DFT results

r2SCAN+rVV10 gives monoclinic Hf$_{0.5}$Zr$_{0.5}$O$_{2}$ (P21/c) alloyed with Si at 6.25% of the metal sites (epitaxially strained to the (001) plane of the polar phase at +1% biaxial strain, in its own lowest-energy orientation, single Hf$_{15}$Zr$_{15}$Si$_{2}$O$_{64}$ SQS) (remark: not checked against measurements) a minimum pseudocubic lattice parameter of 5.073 Å, a middle pseudocubic lattice parameter of 5.140 Å and a longest pseudocubic axis of 5.347 Å.
LDA predicts that Ba-doped tetragonal (P42/nmc) HfO$_{2}$ with Ba on 3.12% of cation sites and compensating vacancies on 1.56% of O sites (epitaxially strained to the (111) plane of the polar phase at +1% biaxial strain, in its own lowest-energy orientation, single Hf$_{31}$BaO$_{63}$ SQS) (remark: not checked against measurements; the tetragonal cell is distorted, and is tetragonal only on average) has a minimum pseudocubic lattice parameter of 5.062 Å, a middle pseudocubic lattice parameter of 5.067 Å and a longest pseudocubic axis of 5.086 Å.